First-principles data

Compound; Symmetry; System; Method; Remark; Specific surface energy [J/m2]
orthorhombic ordered In0.2Ga0.8As; Imm2; (100)-oriented surface, 8.3 Å film; WC; doubtful: it includes the strain energy of another functional's geometry; 0.63
beta-Ga2O3; C2/m; (100)-oriented surface, 6.0 Å film; DFT-PBE; doubtful: it includes the strain energy of another functional's geometry; 0.39